Calculated properties

PBE+D4 gives AsIn2P [P3m1] a calculated energy gap of 0.00 eV.

DFT-r2SCAN gives Pb6S5Se [C2/m] ((001) in-plane biaxial strain of +3%, no out-of-plane cell relaxation) a total energy per atom referenced to zero strain of 18.16 meV per atom and a half-trace of the in-plane stress tensor (compression negative) of 3.396 GPa.

DFT-PBEsol gives Te8WZr [P422] a volume per atom of 28.9 Å^3/atom.

SevenNet-l3i5 (machine-learned potential) predicts that InN3ScY [P3m1] has an elastic stiffness constant C44 of 78.31 GPa, a νH of 0.289, a longitudinal wave speed cL in a polycrystal of 6.978 km s⁻¹, a polycrystalline transverse sound velocity of 3.804 km s⁻¹ and a Debye temperature from elastic constants of 535.2 K.

optB88-vdW gives Pt5SSe6Te3 [P3m1] (-0.5% biaxial strain parallel to (0001)) a calculated energy gap of 0.00 eV.

DFT (LDA) predicts that MgAl [P2/m] (+1% uniaxial strain along [001]) (remark: doubtful) has a total energy per atom referenced to zero strain of 0.210 meV per atom.

DFT-PBE gives NiRe2Sn [Ama2] a calculated energy gap of 0.00 eV.

DFT (LDA) predicts that GeMoPd [P4/nmm] has an electronic DOS in a window of about ±0.2 eV centered on the Fermi energy of 0.670 states/eV per atom.

DFT-PBE predicts that Al2NP [R3m] has a GH of 55.35 GPa, an aggregate Young's modulus Y (VRH) of 142.3 GPa, an elastic stiffness constant C11 of 182.5 GPa, an elastic stiffness constant C12 of 72.32 GPa, an elastic stiffness constant C13 of 56.49 GPa and an elastic stiffness constant C33 of 270.3 GPa.

DFT-r2SCAN gives AsBaMg2P [P4mm] an electron effective mass of 0.38 m_e.

PBE+U gives BaCr2O7Y2 [C2/m] a magnetic moment of 0.00 Bohr magnetons per atom.

DFT-PBE gives platinum diphosphide [C2/c] a GH of 74.06 GPa, an aggregate Young's modulus Y (VRH) of 186.7 GPa, a νH of 0.260, a longitudinal wave speed cL in a polycrystal of 5.244 km s⁻¹, a polycrystalline transverse sound velocity of 2.985 km s⁻¹ and a Debye temperature from elastic constants of 383.3 K.